DFT results

We ran r2SCAN meta-GGA on La3Pt2Si2N3 (I4/mmm) and found that its V_zz(Si) is -3.40 ×10²¹ V/m² and its EFG asymmetry parameter η at the Si site is 0.00.
We ran r2SCAN meta-GGA on Sr2AuGa (P2_1/m) and found that its free-carrier plasma energy without interband screening is 2.91 eV, its minimum unscreened ħω_p over polarizations is 1.56 eV, its position of the lowest plasmon resonance is 9.97 eV, its localized surface plasmon resonance quality factor −ε_1/ε_2 at 633 nm is 0.51, its α_s (opaque sample) is 42 % and its visible light transmittance of a 10 nm film is 49 %.
We ran r²SCAN+rVV10 on La3SbTe2 (Immm) and found that its ε_1 at 633 nm is 5.9 and its dielectric loss factor ε″ at 633 nm wavelength is 4.3.
When Y2PtAu3Al4 (P-4m2) is calculated with r2SCAN meta-GGA, the volume-normalised absorption cross-section of a small spherical particle in water over 400–700 nm is 25 μm²/μm³ and the volume-normalised absorption cross-section of a small spherical particle in water over 700–1350 nm is 5.4 μm²/μm³.
When Sr5Ca3Mn5Ti3O24 (P1) is calculated with HSE06 hybrid DFT, the theoretical band-gap energy is 2.1 eV.
When La2SbTe (R-3m) is calculated with r²SCAN+rVV10, the La 5d orbital occupancy per atom is 2.1, the La 4f orbital occupancy per atom is 0.2, the centre of gravity of the occupied La 4f states with respect to the Fermi energy is -2.03 eV, the Sb 5s orbital occupancy per atom is 1.5, the centre of gravity of the occupied Sb 5s states with respect to the Fermi energy is -9.30 eV and the Sb 5p orbital occupancy per atom is 3.7.
When Ca2PuO6 (Pnnm) is calculated with r2SCAN meta-GGA, the energy above the convex hull is 145 meV per atom, the cohesive energy per atom is 5.33 eV per atom, the ρ_calc is 4.78 g/cm3 and the ΔE_f with SOC is -2.702 eV per atom.
When (NH4)2HAsO4 (P2_1/c) is calculated with r²SCAN+rVV10, the energy above the convex hull is 8 meV per atom, the cohesive energy per atom is 3.67 eV per atom and the ρ_calc is 2.09 g/cm3. In experiments on (NH4)2HAsO4 (P21/c), the density is 1.99 g/cm³ (298 K).
When Ta4N5 (I4/m) is calculated with r2SCAN meta-GGA, the DOS at E_F is 0.16 per eV per atom.
When PbCePdS3 (P2_1/m) is calculated with r2SCAN meta-GGA, the volume is 25 Å³ per atom.
When TiWMn2 (Fm-3m) is calculated with r2SCAN meta-GGA, the CIE 1976 lightness is 84, the CIELAB a* is 0.00, the CIE 1976 b* coordinate is 2 and the metric chroma C*_ab is 2.
We ran r2SCAN meta-GGA on La2Ir3AuAs4 (P-4m2) and found that its (ρλ)_max (worst transport axis) is 32.8 ×10⁻¹⁶ Ω m² and its transport spin polarization is 10 %.